First-principles data

compound & symmetry & functional & result \\
\hline
Zn5Al4 & I4/mmm & r2SCAN meta-GGA & states at the Fermi level per eV per atom of its element (Zn 3d) 0.011; states at the Fermi level per eV per atom of its element (Al 3p) 0.30 \\
BaInGe2S6 & C2/c & r²SCAN+rVV10 & states at the Fermi level per eV per atom of its element (Ba 5d) 0.029; states at the Fermi level per eV per atom of its element (In 5s) 0.055; states at the Fermi level per eV per atom of its element (In 5p) 0.011; states at the Fermi level per eV per atom of its element (Ge 4s) 0.16; states at the Fermi level per eV per atom of its element (Ge 4p) 0.090; states at the Fermi level per eV per atom of its element (S 3p) 0.099 \\
LaRu2SiC & Cmcm & r2SCAN meta-GGA & states at the Fermi level per eV per atom of its element (La 5d) 0.44; states at the Fermi level per eV per atom of its element (La 4f) 0.054; states at the Fermi level per eV per atom of its element (Ru 4d) 0.77; states at the Fermi level per eV per atom of its element (Si 3p) 0.22; states at the Fermi level per eV per atom of its element (C 2p) 0.15 \\
HfNb3B4 & Pmm2 & r2SCAN meta-GGA & states at the Fermi level per eV per atom of its element (Hf 5d) 0.29; states at the Fermi level per eV per atom of its element (Nb 4d) 0.44; states at the Fermi level per eV per atom of its element (B 2p) 0.047 \\
WRh5Zn4 & P4/mmm & r2SCAN meta-GGA & states at the Fermi level per eV per atom of its element (W 5d) 0.85; states at the Fermi level per eV per atom of its element (Rh 4d) 0.67; states at the Fermi level per eV per atom of its element (Zn 3d) 0.020 \\
ZrMn3P2 & C2/m & r2SCAN meta-GGA & states at the Fermi level per eV per atom of its element (Zr 4d) 0.49; states at the Fermi level per eV per atom of its element (Mn 3d) 0.55; states at the Fermi level per eV per atom of its element (P 3p) 0.10 \\
CaLa3As4 & Pm-3m & r²SCAN+rVV10 & states at the Fermi level per eV per atom of its element (Ca 3d) 0.18; states at the Fermi level per eV per atom of its element (La 5d) 0.23; states at the Fermi level per eV per atom of its element (La 4f) 0.12; states at the Fermi level per eV per atom of its element (As 4s) 0.003; states at the Fermi level per eV per atom of its element (As 4p) 0.96 \\
BaCaNi3Ge2 & Pmma & r2SCAN meta-GGA & states at the Fermi level per eV per atom of its element (Ba 5d) 0.34; states at the Fermi level per eV per atom of its element (Ca 3d) 0.21; states at the Fermi level per eV per atom of its element (Ni 3d) 0.65; states at the Fermi level per eV per atom of its element (Ge 4s) 0.019; states at the Fermi level per eV per atom of its element (Ge 4p) 0.44 \\
VRuRh & P63/mmc & r2SCAN meta-GGA & states at the Fermi level per eV per atom of its element (V 3d) 0.72; states at the Fermi level per eV per atom of its element (Ru 4d) 0.32; states at the Fermi level per eV per atom of its element (Rh 4d) 0.34 \\
Y3RuZn & Fmmm & r2SCAN meta-GGA & states at the Fermi level per eV per atom of its element (Y 4d) 0.85; states at the Fermi level per eV per atom of its element (Ru 4d) 0.42; states at the Fermi level per eV per atom of its element (Zn 3d) 0.012 \\
ScGa6Al2 & P21/c & r2SCAN meta-GGA & states at the Fermi level per eV per atom of its element (Sc 3d) 0.61; states at the Fermi level per eV per atom of its element (Ga 4s) 0.057; states at the Fermi level per eV per atom of its element (Ga 4p) 0.22; states at the Fermi level per eV per atom of its element (Al 3p) 0.18 \\
Pd4Ge & P-1 & r2SCAN meta-GGA & states at the Fermi level per eV per atom of its element (Pd 4d) 0.38; states at the Fermi level per eV per atom of its element (Ge 4s) 0.12; states at the Fermi level per eV per atom of its element (Ge 4p) 0.39 \\